Formula; Space group; Case; Functional; Remark; Result
Y2PdGe; P21/m; -; MGGAC; -; theoretical band gap 0.00 eV
In3AgPt2Y3; P-62m; (10-10) facet, 6.7 Å film; GGA-PBEsol; -; surface energy 1.49 J/m2
Ga2Zn3CdAg2S8; P1; substitutional Ti impurity at the Ga site (site 2 of 2), 1 in 4; SevenNet-l3i5 (machine-learned potential); -; substitution energy -1.28 eV
CdI2-type zirconium ditelluride; -; substitutional K impurity at the Zr site, 1 in 9; r2SCAN+rVV10; -; "lattice constant a 4.057 Å; lattice constant c 6.656 Å; mean distance from the doped site to its 6 nearest neighbours 3.202 Å; change in volume per atom 2.394 %"
SnAu2F8; P-1; -; OFR2; doubtful; hole mass (harmonic mean over directions) 5.867 m_e
CoRuVSi3; R3m; substitutional Cu impurity at the Ru site, 1 in 4; r2SCAN+SOC; -; density of states within about 0.4 eV of the Fermi level 0.542 states/eV per atom
InNi3Mg2; P6_3/mmc; -; MACE-MPA-0 (machine-learned potential); -; "shear modulus (Hill average) 31.56 GPa; Young's modulus (Hill average) 84.79 GPa; elastic constant C11 138.4 GPa; elastic constant C12 60.26 GPa; elastic constant C13 65.90 GPa; elastic constant C33 152.8 GPa"
Mo3Nb2; R-3m; -; HSE; -; density of states within about 0.4 eV of the Fermi level 0.459 states/eV per atom
FeTiP; P-62m; -; r²SCAN; -; volume 12.0 Å³/atom
Al4NiRh2Ru; Amm2; neutral Ni on the Rh site (site 1 of 2), 32-atom cell, from the pure elements; DFT-LDA; doubtful: it includes the strain energy of another functional's geometry; formation energy 1.19 eV
NiRhV6; Pm-3; -; GGA-PBEsol; -; "Poisson's ratio (Hill average) 0.297; longitudinal speed of sound in a polycrystal 6.951 km/s; transverse speed of sound in a polycrystal 3.736 km/s; elastic Debye temperature 532.3 K"
Zn7MgS5Se3; P3m1; -; DSH; -; "theoretical widest gap near the Fermi level 3.270 eV; theoretical gap between filled and empty levels 3.270 eV"
Cu2CdGeTe4; I-42m; -; MN12-SX; -; "theoretical widest gap near the Fermi level 0.714 eV; theoretical gap between filled and empty levels 0.511 eV"
Tl5Te3; I4/mcm; S substituting for Te (10-fold site), 1 in 12; r²SCAN; -; density of states within about 0.4 eV of the Fermi level 0.323 states/eV per atom
WSiGe; Amm2; -; LAK; -; theoretical band gap 0.00 eV
InNi6Sb; P4/mmm; substitutional Mn impurity at the Ni site (next to 4 In and 8 Ni), 1 in 24; r2SCAN+rVV10; -; "density of states within about 0.4 eV of the Fermi level 0.589 states/eV per atom; spin polarisation near the Fermi level -11.11 %; net spin moment of the cell 5.13 μB; largest spin moment on one atom 3.833 μB"
Sn3TaS7Se; P3m1; neutral S vacancy (site 5 of 7), 36-atom cell; r2SCAN+D3(BJ)-ATM; -; density of states within about 0.4 eV of the Fermi level 0.152 states/eV per atom
NiPdTe; Pnma; (010) facet, 7.5 Å film; TM; -; theoretical band gap 0.00 eV
SrHOBr; P63mc; (11-20) surface, 8.3 Å film; HSE; -; electron affinity 1.56 eV
ZrSnBr6; R-3; substitutional Se impurity at the Br site, 1 in 24; r²SCAN; -; "lattice constant a 6.889 Å; mean distance from the doped site to its 2 nearest neighbours 2.636 Å; change in volume per atom -0.291 %"
rhombohedral AlBiO3; -; substitutional vanadium impurity at the Al site, 25% V; GGA-PBEsol; -; "net spin moment of the cell 2 μB; largest spin moment on one atom 1.513 μB"
VF3; Pm-3m; neutral H interstitial, 32-atom cell; r²SCAN; -; largest shift of a host atom 0.011 Å
Zn2HgS2Se; P3m1; (11-20) facet, 7.9 Å film; HISS+SOC; doubtful: it includes the strain energy of another functional's geometry; surface energy 0.34 J/m2
GaScY6N8; P2/m; neutral N vacancy (site 1 of 4), 32-atom cell, from the pure elements; GGA-PBEsol; -; formation energy 2.72 eV